Q: What does r2SCAN give for the Cl dopant at the O site of amorphous Ga-Zn-O with cation ratio Ga:Zn = 2:1 (at an O site originally bonded to Ga at 1.83 Å, Ga at 1.84 Å, Zn at 2.02 Å) (remark: a learned potential made the glass; not checked against measurements; one site in one model; one of its charges may have a lower form; includes a lasting rearrangement of the glass)?
A: The transition level below conduction band (+1/-1) is -0.42 eV.

Q: What does HSE06 (relaxed in HSE06) give for interstitial O in amorphous In-Ga-Zn oxide (In:Ga:Zn = 2:1:2) (at a site where it rests at charge 0 as a peroxide ion, with O bonded to Ga at 1.93 Å, In at 2.32 Å, In at 2.50 Å, and O bonded to Ga at 1.99 Å, Zn at 2.05 Å) (remark: a learned potential made the glass; not checked against measurements, and a related check on crystals missed; one site in one model; includes a lasting rearrangement of the glass)?
A: The transition level below conduction band (0/-1) is 0.39 eV.

Task: estimate the r2SCAN result for the F dopant at the O site of amorphous In-Zn-O with cation ratio In:Zn = 5:1 (at an O site originally bonded to In at 2.04 Å, In at 2.06 Å, In at 2.08 Å) (remark: a learned potential made the glass; not checked against measurements; one site in one model; one of its charges may have a lower form; the ion has left its site, so it's more like an interstitial near a neutral vacancy; it settled at another place or with other bonds; in a larger cell the conduction band may take its electrons).
Answer: transition level below conduction band (+1/-1) -1.07 eV

Q: What does DD-PBE0 give for interstitial H in non-crystalline In-Ge oxide of metal ratio In:Ge = 5:1 (155-atom sample no. 4) (remark: a learned potential made the glass; not checked against measurements)?
A: The transition level below conduction band (+1/-1, between each charge's most stable site, counting only the hydride at -1) is -0.75 eV and the transition level below conduction band (+1/-1, between each charge's most stable site) is -0.30 eV.

Q: What does HSE06 give for the N dopant at the O site of amorphous Ga-Zn-O with cation ratio Ga:Zn = 1:1 (at an O site originally bonded to Ga at 1.85 Å, Ga at 1.89 Å, Zn at 2.12 Å, Zn at 2.25 Å) (remark: a learned potential made the glass; not checked against measurements, and a related check on crystals missed; a single hole may be bound too weakly; one site in one model)?
A: The transition level below conduction band (+1/0) is 1.82 eV, the transition level below conduction band (0/-1) is 1.31 eV, the transition level above valence band (+1/0) is 1.00 eV and the transition level above valence band (0/-1) is 1.52 eV.

Task: estimate the r2SCAN result for the F dopant at the O site of amorphous Ga-Zn-O with cation ratio Ga:Zn = 1:2 (at an O site originally bonded to Ga at 1.85 Å, Zn at 2.01 Å, Zn at 2.01 Å, Zn at 2.10 Å) (remark: a learned potential made the glass; not checked against measurements; one site in one model; may include the glass's own relaxation).
Answer: transition level below conduction band (+1/-1) -0.27 eV

Q: What does HISS give for V_O in a-InGaZnO4 (mean over sites) (remark: a learned potential made the glass; not checked against measurements; some of its traps are shallow in r2SCAN, and may ionise in a larger cell)?
A: The transition level below conduction band (+2/0) is 0.14 eV and the transition level below conduction band (+2/0, after any downhill hop at each charge) is 0.04 eV.

Q: What does HSE06 give for a B substitutional on O in WO3 (tungsten trioxide) [P21/c] (on the 4e site with 2 W neighbours at a mean 1.91 Å) (remark: a lower state may be missing; a less sure level; may be too shallow; an unsure finite-size correction; the host's gap is unsure)?
A: The transition level below conduction band (+5/+4) is 0.35 eV.

Task: estimate the r2SCAN result for the O2 interstitial in amorphous In-Ga oxide with a cation ratio of In:Ga = 1:5 (at a site beside a void where it rests at charge 0 as a triplet O2 molecule, with O bonded to In at 2.55 Å, and O bonded to no metal) (remark: a learned potential made the glass; not checked against measurements, and a related check on crystals missed; one site in one model).
Answer: transition level below conduction band (-1/-2) 0.48 eV

Task: estimate the DD-PBE0 result for O_i in a-Ga2O3 (at a site where it rests at charge 0 as a peroxide ion, with O bonded to Ga at 1.97 Å, Ga at 1.98 Å, and O bonded to Ga at 1.94 Å, Ga at 1.95 Å) (remark: a learned potential made the glass; not checked against measurements, and a related check on crystals missed; a single hole may be bound too weakly; one site in one model; includes a lasting rearrangement of the glass).
Answer: transition level below conduction band (-1/-2) 2.59 eV and transition level above valence band (-1/-2) 2.29 eV

Task: estimate the HSE06 (relaxed in HSE06) result for interstitial O in non-crystalline In-Ga oxide of metal ratio In:Ga = 2:1 (at a site where it rests at charge 0 as a peroxide ion, with O bonded to Ga at 2.14 Å, In at 2.24 Å, In at 2.44 Å, and O bonded to Ga at 2.05 Å, In at 2.23 Å, In at 2.40 Å, In at 2.63 Å) (remark: a learned potential made the glass; not checked against measurements, and a related check on crystals missed; one site in one model; a lower form of another sort isn't counted).
Answer: transition level below conduction band (0/-1) 1.13 eV, transition level below conduction band (-1/-2) 1.58 eV, transition level above valence band (0/-1) 1.46 eV and transition level above valence band (-1/-2) 1.01 eV

Task: estimate the DD-PBE0 result for substitutional F at the O site in a-InGaZnO with In:Ga:Zn = 1:1:2 (at an O site originally bonded to Zn at 1.93 Å, Zn at 2.01 Å, In at 2.08 Å, Zn at 2.11 Å) (remark: a learned potential made the glass; not checked against measurements; one site in one model; one of its charges may have a lower form; includes a lasting rearrangement of the glass).
Answer: transition level below conduction band (+1/-1) 0.06 eV

Q: What does HSE06 (relaxed in HSE06) give for O_i defect in amorphous In-Ga-Zn oxide, cation ratio In:Ga:Zn = 3:2:1 (at a site where it rests at charge 0 as a peroxide ion, with O bonded to Ga at 1.88 Å, In at 2.26 Å, and O bonded to In at 2.10 Å, In at 2.24 Å) (remark: a learned potential made the glass; not checked against measurements, and a related check on crystals missed; one site in one model)?
A: The transition level below conduction band (0/-1) is 0.32 eV, the transition level below conduction band (-1/-2) is 1.48 eV, the transition level above valence band (0/-2) is 1.58 eV, the transition level above valence band (0/-1) is 2.16 eV and the transition level above valence band (-1/-2) is 1.01 eV.

Task: estimate the HISS result for interstitial H in non-crystalline Sn-Zn oxide of metal ratio Sn:Zn = 1:2 (154-atom sample no. 3) (remark: a learned potential made the glass; not checked against measurements).
Answer: transition level below conduction band (+1/-1, between each charge's most stable site, counting only the hydride at -1) -0.43 eV and transition level below conduction band (+1/-1, between each charge's most stable site) 0.17 eV

Q: What does HSE06 (relaxed in HSE06) give for interstitial H in amorphous In-Sn oxide (In:Sn = 1:1) (mean over sites) (remark: a learned potential made the glass; not checked against measurements; the RPA puts such levels lower in energy; some of its traps are shallow in r2SCAN, and may ionise in a larger cell)?
A: The transition level below conduction band (+1/-1) is -0.89 eV and the transition level below conduction band (+1/-1, after any downhill hop at each charge) is -0.92 eV.

Task: estimate the HSE06 (relaxed in HSE06) result for O_i defect in amorphous In-Ga-Zn oxide, cation ratio In:Ga:Zn = 10:1:1 (at a site where it rests at charge 0 as a peroxide ion, with O bonded to Ga at 1.86 Å, In at 2.40 Å, and O bonded to Zn at 2.19 Å, In at 2.20 Å, In at 2.22 Å) (remark: a learned potential made the glass; not checked against measurements, and a related check on crystals missed; one site in one model; a lower form exists).
Answer: transition level below conduction band (-1/-2) 0.79 eV, transition level above valence band (0/-2) 1.38 eV and transition level above valence band (-1/-2) 1.53 eV

Task: estimate the HSE06 result for a single H substituting for one O in amorphous In–W oxide of composition In:W = 5:1 (mean over 4 sites with 4 In around the site) (remark: a learned potential made the glass; not checked against measurements; the RPA puts such levels lower in energy; single trapped electrons weren't searched, and may be lower in hybrids; some of its traps are shallow in r2SCAN, and may ionise in a larger cell).
Answer: transition level below conduction band (+1/-1) -0.22 eV and transition level below conduction band (+1/-1, after any downhill hop at each charge) -0.46 eV

Task: estimate the HISS result for the N dopant at the O site of amorphous Ga-Zn-O with cation ratio Ga:Zn = 1:5 (at an O site originally bonded to Zn at 1.85 Å, Zn at 1.94 Å, Zn at 2.02 Å, Zn at 2.44 Å) (remark: a learned potential made the glass; not checked against measurements, and a related check on crystals missed; a single hole may be bound too weakly; one site in one model; includes a lasting rearrangement of the glass).
Answer: transition level below conduction band (+1/0) 1.06 eV and transition level above valence band (+1/0) 2.38 eV

Q: What does dielectric-dependent range-separated hybrid r²SCAN give for Cl on N's site beside a vacancy of N in free-standing monolayer h-BN (remark: the conduction band edge is a weakly bound state; such values missed their lab check)?
A: The transition level below conduction band (+2/+1) is 7.86 eV, the transition level below conduction band (+1/0) is 5.25 eV and the transition level below conduction band (0/-1) is 2.83 eV.

Task: estimate the HSE06 (relaxed in HSE06) result for H_i defect in amorphous In-Al-Zn oxide, cation ratio In:Al:Zn = 3:1:2 (154-atom sample no. 2) (remark: a learned potential made the glass; not checked against measurements; the RPA puts such levels lower in energy).
Answer: transition level below conduction band (+1/-1, between each charge's most stable site, counting only the hydride at -1) -0.90 eV and transition level below conduction band (+1/-1, between each charge's most stable site) -0.48 eV

Task: estimate the HISS result for interstitial H in non-crystalline In-Si oxide of metal ratio In:Si = 14:1 (152-atom sample no. 2) (remark: a learned potential made the glass; not checked against measurements).
Answer: transition level below conduction band (+1/-1, between each charge's most stable site, counting only the hydride at -1) -0.96 eV and transition level below conduction band (+1/-1, between each charge's most stable site) -0.50 eV

Q: What does HISS give for a single H substituting for one O in amorphous In–Ti oxide of composition In:Ti = 5:1 (mean over sites) (remark: a learned potential made the glass; not checked against measurements; single trapped electrons weren't searched, and may be lower in hybrids; some of its traps are shallow in r2SCAN, and may ionise in a larger cell; leaves out sites that trap nothing; at some sites another trap is over 1 eV lower)?
A: The transition level below conduction band (+1/-1) is -0.48 eV and the transition level below conduction band (+1/-1, after any downhill hop at each charge) is -0.54 eV.

Task: estimate the HSE06 (relaxed in HSE06) result for interstitial H in amorphous In-Ga-Mg oxide (In:Ga:Mg = 1:1:1) (mean over sites) (remark: a learned potential made the glass; not checked against measurements; the RPA puts such levels lower in energy).
Answer: transition level below conduction band (+1/-1, counting only the hydride at -1) -0.50 eV

Q: What does HISS give for O vacancy in amorphous In–Zn–O with a cation ratio In:Zn of 1:2 (156-atom sample no. 2) (remark: a learned potential made the glass; not checked against measurements; corrected for the glass's own relaxation)?
A: The transition level below conduction band (+2/0, between each charge's most stable site) is -0.11 eV.